* Ac<sub>2</sub>O<sub>2</sub>Te in P-3m1: r2SCAN meta-GGA B<sub>0</sub> 79 GPa